m-HfO2, (Sr_Hf + H_i) complex, spin magnetic moments of 0 and 1 μB in charge states +1 and 0, respectively by HISS + one-dimensional multiphonon theory with HSE06 coupling (remark: one charge is never the lowest (negative U); the host also self-traps holes; other routes probably dominate; such values missed their lab check badly, and real capture can be far faster) -> direct multiphonon capture cross-section at 300 K (hole capture at charge 0) 1.9e-22 cm²
beta-Si3N4, Ag_i, spin magnetic moments of 1 and 0 μB in charge states 0 and -1, respectively by HISS + one-dimensional multiphonon theory with HSE06 coupling (remark: depends on where the coupling is taken; such values missed their lab check badly, and real capture can be far faster) -> direct multiphonon capture cross-section at 300 K (electron capture at charge 0) 1.2e-15 cm²